Calculations on SnAg2GeSi2P6 (space group P1, no. 1) (P1 ordering, 71% unlike pairs) with DFT (LDA) yield a calculated energy band gap of 0.00 eV.